Within PBEsol ΔSCF on r2SCAN+rVV10 geometries, a surface O atom (bonded to 2 Hf, and to Mo of the adsorbate; 0.1 Å below the adsorbate-free surface's top heavy atom; O-Hf 2.05 to 2.14 Å, O-adsorbate Mo 2.00 Å; one of 2 alike) beside the adsorbed product of the step O-H* + O-MoO2Cl* → (O)2MoO2* + HCl (earlier: MoO2Cl2 binds at O-H and loses Cl as HCl) on hydroxylated m-HfO₂(001) at a bridging OH coverage of 7.6 nm⁻² (coverage 0.95 per nm²) (remark: its lab check passed, but had no case like this; the product may have lower forms) is found to have an EB(O 1s) (adsorbate-free surface E_vac = 0, calibrated to one experimental line) of 535.43 eV and an O 1s relative binding energy (substrate line set to zero) of 0.02 eV. A surface O atom (bonded to Si, and to Hf of the adsorbate; 0.1 Å above the adsorbate-free surface's top heavy atom) beside the adsorbed product of the step HfCl4 → HfCl3* + Cl* on bare α-quartz SiO₂(0001) surface closed by Si–O–Si bridges (coverage 0.70 per nm²) was studied in HSE06 ΔSCF on r2SCAN+rVV10 geometries (remark: its lab check passed, but had no case like this; the product may have lower forms), where its EB(O 1s) (adsorbate-free surface E_vac = 0, calibrated to one experimental line) equals 536.80 eV and its O 1s relative binding energy (substrate line set to zero) equals -1.50 eV.